Simulation summary

Compound, Symmetry, Theory, Remark, Mixing energy relative to ZrSn₃S₈ and ZrSn₃Te₈ in the P2/m structure [meV per atom]
S₄Sn₃Te₄Zr, P2/m, LDA, doubtful: it includes the strain energy of another functional's geometry, 20.32